We ran optB88-vdW//r²SCAN+rVV10 on Hf(NO3)4 adsorbed on a full inhibitor layer of (dimethylamino)trimethylsilane (bound by SiMe3(NMe2) → SiC5H14N* + ½ H2; 1.9 per nm²) on bare ruthenium(0001) (slab cell with a surface area of 1.57 nm²) (remark: not checked against measurements; it binds more strongly between the inhibitors; the adsorbed precursor is ionized, so this holds only at about one per cell) and found that its molecular adsorption energy (negative if bound) is -0.90 eV.
When HfCl4 adsorbed on a full inhibitor layer of HCOOH (bound by HCOOH + OH* → CHO2* + H2O; 6.7 per nm²), less one molecule per cell, on a-HfO2 (6.7 OH/nm²) (slab cell with a surface area of 1.19 nm²) is calculated with HSE06-D3(BJ)//r²SCAN+rVV10 (remark: not checked against measurements; one patch of a glass that a learned potential made), the molecular adsorption energy (negative if bound) is -1.38 eV.